PET-OMat-S+D3(BJ) (machine-learned potential) gives K3Ag3Sb2 [R-3m] an elastic modulus C44 of 9.01 GPa, a Hill-averaged Poisson ratio of 0.316, an isotropic aggregate VP of 2.757 km/s, a shear sound speed (polycrystalline) of 1.431 km/s and a Debye temperature from elastic wave velocities of 154.1 K.
PET-MAD-S 1.6 (machine-learned potential) predicts that MoTi2C2Si [#156] has an elastic modulus C44 of 147.6 GPa, a Hill-averaged Poisson ratio of 0.268, an isotropic aggregate VP of 7.551 km/s, a shear sound speed (polycrystalline) of 4.253 km/s and a Debye temperature from elastic wave velocities of 615.3 K.